DFT results

HSE06 run on Ti3TaW4 (Cmm2), (010) surface, 9.0 Å film finished: density of electronic states g(E) within roughly 0.2 eV on either side of the Fermi level = 0.916 states/eV per atom
PBEsol run on MgNiSi (Pnma) finished: calculated energy gap = 0.00 eV
HSE06 run on RuCo2CuAl4 (I4/mmm), (100)-oriented surface, 3.9 Å film (remark: doubtful) finished: density of electronic states g(E) within roughly 0.2 eV on either side of the Fermi level = 0.197 states/eV per atom
r²SCAN run on Pd4Cu3Sn2 (C2/m), (100) surface, 8.0 Å film finished: E_surf = 1.37 J m⁻²
PBEsol run on Bi2Ge3O9 (P63/m), Br_O (next to 1 Ge), 1 in 18 finished: net magnetic moment of the simulation cell (spin only) = 1 Bohr magnetons, largest atomic spin magnetic moment = 0.143 Bohr magnetons
HSE06 run on Nb5V (C2/m) finished: density of electronic states g(E) within roughly 0.2 eV on either side of the Fermi level = 1.228 states/eV per atom
r²SCAN run on Pt2NiCu9 (Cmmm), neutral Ni_Cu (site 2 of 4), 24-atom cell finished: density of electronic states g(E) within roughly 0.4 eV on either side of the Fermi level = 0.645 states/eV per atom
HSE06 run on β-Mn-type Mo3Al2C, (001)-oriented surface, 5.1 Å film (remark: doubtful: it includes the strain energy of another functional's geometry) finished: E_surf = 2.68 J m⁻²
r²SCAN+rVV10 run on SrGe2O5 (P-1), neutral V_Ge (site 3 of 3), 48-atom cell finished: net magnetic moment of the simulation cell (spin only) = 2 Bohr magnetons, largest atomic spin magnetic moment = 0.703 Bohr magnetons
rVV10 run on Nb2MoS5Se (Cm) finished: formation enthalpy = -1.03 eV atom⁻¹
r²SCAN run on Sc3PtAu2In3 (P31m) finished: density of electronic states g(E) within roughly 0.4 eV on either side of the Fermi level = 0.414 states/eV per atom
TPSS run on C15 TiCo2 finished: density of electronic states g(E) within roughly 0.4 eV on either side of the Fermi level = 1.398 states/eV per atom